* MgO [Fm-3m], Hf on Mg's site, charge +2: DFT (PBEsol) Hf-O bond length (6 nearest O atoms) 2.07 Å, Hf–O stretching force constant for the 6 nearest O neighbors 6.8 eV/Å²